Simulation summary

Nb2N (P-31m), Na in solid solution, rich limits set by the pure elements or spontaneous vacancies, ignoring other compounds; optB86b-vdW on r2SCAN geometries (remark: not checked against measurements); activation energy for interstitial diffusion at equilibrium under Nb-rich conditions, referenced to the most stable site 5.46 eV; activation energy for interstitial diffusion at equilibrium under N-rich conditions, referenced to the most stable site 7.04 eV
MoC (P-6m2), W in solid solution, rich limits set by the pure elements or spontaneous vacancies, ignoring other compounds; RPBE on r2SCAN geometries (remark: not checked against measurements); activation energy for interstitial diffusion at equilibrium under Mo-rich conditions, referenced to the most stable site 12.26 eV; activation energy for interstitial diffusion at equilibrium under C-rich conditions, referenced to the most stable site 12.63 eV